Simulation summary

Within r²SCAN on HSE06 geometries, a complex of copper in an interstitial position and a substitutional strontium impurity at the hafnium site in monoclinic HfO₂ in P2₁/c, #14 (charge 0, spin 1/2, about C1 symmetry, nucleus: O with 1 Cu at 1.90 Å, 2 Hf at 2.11 to 2.12 Å and 1 Sr at 2.42 Å, 1.9 Å from the atom with the most spin) is found to have an oxygen-17 quadrupole coupling constant (QCC) of 4.76 MHz and an atomic spin population (Voronoi partitioning) of 0.106 electrons.
Al on Zr's site next to Al on Zr's site in HfZrO4 in Pc (polar orthorhombic phase, Hf and Zr in alternate (001) planes, charge -1, spin 1/2, about C1 symmetry, nucleus: O with 1 Al at 1.87 Å and 1 Hf at 2.21 Å, with the most spin) was studied in r²SCAN on HSE06 geometries (remark: this charge is never the stable one), where its oxygen-17 quadrupole coupling constant (QCC) equals -11.3 MHz and its atomic spin population (Voronoi partitioning) equals 0.701 electrons.
Within r²SCAN on HSE06 geometries, a complex of a vacant oxygen site and a substitutional silicon impurity at the aluminum site in theta-Al₂O₃ (charge 0, spin 1/2, on the Al site with 4 O at a mean 1.77 Å and the O site with 3 Al at a mean 1.79 Å, about C1 symmetry, nucleus: O with 1 Si at 1.70 Å and 2 Al at 1.88 to 1.94 Å, 4.27 Å from the atom with the most spin) (remark: the sign means little, as η is near 1) is found to have an oxygen-17 quadrupole coupling constant (QCC) of -3.19 MHz.
Ti on Zr's site next to a vacancy of O in monoclinic ZrO2 in P21/c (charge 0, spin 1, on the O site with 3 Zr at a mean 2.09 Å, about C1 symmetry, nucleus: O with 4 Zr at 2.10 to 2.28 Å, 4.92 Å from the atom with the most spin) was studied in PBEsol on HSE06 geometries (remark: the sign means little, as η is near 1), where its oxygen-17 quadrupole coupling constant (QCC) equals 0.64 MHz.